compound  space group  case  theory  result
BaMnCoP2  I-4m2  -  PBEsol+DMFT  largest paramagnetic-state d-shell local moment at long times 0.513 μ_B; largest instantaneous d-shell magnetic moment 2.021 μ_B; ratio of the quasiparticle effective mass to the band mass 1.445
Pt₂Sn₃  P6₃/mmc  Rh replacing Sn (6-fold site), doped with 16.7% rhodium  PBEsol+DMFT  largest paramagnetic-state d-shell local moment at long times 0.135 μ_B; largest instantaneous d-shell magnetic moment 1.203 μ_B
W3MoCr2  P4/mmm  (110) surface, 8.6 Å film  PBEsol+DMFT  largest paramagnetic-state d-shell local moment at long times 0.407 μ_B; largest instantaneous d-shell magnetic moment 2.026 μ_B; ratio of the quasiparticle effective mass to the band mass 1.194
Sc₂RuIn  P4/mmm  -  PBEsol+DMFT  largest paramagnetic-state d-shell local moment at long times 0.023 μ_B; largest instantaneous d-shell magnetic moment 1.455 μ_B; ratio of the quasiparticle effective mass to the band mass 1.033